Simulation summary

crystal	system	method	remark	result
a free-standing (110) film of 8 cation layers cut from cubic (Fm-3m) HfO2	with 3 H2O taken up on each face per 36 Å² cell	r2SCAN on r2SCAN+rVV10 geometries	the same calculation in r2SCAN+rVV10 missed its lab check; the film left that phase as it relaxed, and what it became depends on the search; rough, as the bare film leaves this phase	mean H2O uptake energy per molecule, relative to the adsorbate-free film (negative if downhill) -1.654 eV
vacuum-separated Hf0.5Zr0.5O2 (001) slab containing 6 cation planes and constructed from the non-centrosymmetric orthorhombic structure (space group Pca2_1)	polar axis c, Hf and Zr in alternate planes, with 2 HF taken up on each face per 26 Å² cell, faces named by its polarization as cut	HSE06 on r2SCAN+rVV10 geometries	not checked against measurements; the film left that phase as it relaxed, and what it became depends on the search; rough, as the bare film leaves this phase	mean HF uptake energy per molecule, relative to the adsorbate-free film (negative if downhill) -2.068 eV
vacuum-separated ZrO2 (011) slab containing 8 cation planes and constructed from the non-centrosymmetric orthorhombic structure (space group Pca2_1)	polar axis c, with 2 × (F⁻ added on the positive face and O replaced by F on the negative face) per 38 Å² cell	LDA on r2SCAN+rVV10 geometries	not checked against measurements; includes the effect of the field from its faces' net charge; it may have no barrier to the lower form; rough, as the bare film leaves this phase; only metastable	per-pair energy of placing charges on the bare film's surfaces by reaction with HF and elimination of H2O (negative means energetically favourable) -1.842 eV